Calculated properties

[DFT-PBEsol] Sn2V (No. 181): a-axis length = 5.216 angstrom, lattice constant c = 7.288 angstrom, mass density = 8.366 g/cm3, avg. NN distance rNN = 2.851 angstrom, shortest interatomic contact = 2.851 angstrom
[hybrid DFT (HSE06)] ilmenite-type zinc metagermanate (No. 148), Mn_Zn, 1 in 8: a-axis length = 4.970 angstrom, lattice constant c = 13.97 angstrom, avg. dopant–NN distance (3 neighbors) = 2.066 angstrom, ΔV/V (per-atom volumes) = 0.762 %
[DFT (r2SCAN)] HgCd5Se4Te2 (No. 156): a-axis length = 4.450 angstrom, lattice constant c = 21.80 angstrom
[DFT (r2SCAN)] Mo5W3 (No. 25), substitutional vanadium impurity at the Mo site (site 3 of 5), 1 in 20: a-axis length = 3.151 angstrom, cell length b = 4.461 angstrom, lattice constant c = 8.917 angstrom, avg. dopant–NN distance (8 neighbors) = 2.715 angstrom, ΔV/V (per-atom volumes) = -0.482 %
[DFT (r2SCAN)] V2Ta Laves phase (No. 227), Pb_Ta, 1 in 8: a-axis length = 7.143 angstrom, avg. dopant–NN distance (16 neighbors) = 3.062 angstrom, ΔV/V (per-atom volumes) = 1.492 %
[DFT (r2SCAN)] In3PAsSb (No. 6), Si_As (site 1 of 2), 1 in 4: a-axis length = 7.611 angstrom, cell length b = 4.315 angstrom, lattice constant c = 10.77 angstrom, avg. dopant–NN distance (4 neighbors) = 2.562 angstrom, ΔV/V (per-atom volumes) = -0.626 %
[DFT (r2SCAN)] Cu4RhTi (No. 216): a-axis length = 6.700 angstrom, mass density = 8.943 g/cm3, avg. NN distance rNN = 2.503 angstrom, average nearest-neighbor distance around Ti (CN = 16) = 2.809 angstrom
[DFT (r2SCAN)] Al3Ga3N4As2 (No. 156): a-axis length = 3.401 angstrom, lattice constant c = 17.08 angstrom